First-principles data

With DFT-r2SCAN, we obtain for AgAs$_{2}$ (space group P2$_{1}$/c, no. 14) a ∂E$_{g}$/∂p of 8.1 meV/GPa, a theoretical hydrostatic deformation potential of the gap (dE_g/dlnV) of -0.45 eV, a theoretical hydrostatic deformation potential of the lowest direct gap (dE/d ln V) of 0.60 eV and a bulk modulus (K) of 55.5 GPa. Calculations on CoRh3Al4 (space group P4/mmm) with DFT-r2SCAN yield a Co local moment of 0.72 Bohr magnetons.